crystal & space group & theory & MCA constant [MJ/m³] & MAE [meV per magnetic atom] \\
\hline
NbFeGe & P6̄2m & r²SCAN + SOC & 0.12 & 0.034 \\
Sr₆YCr(BO₃)₆ & R3̄ & r²SCAN + SOC & 0.0034 & 0.0082 \\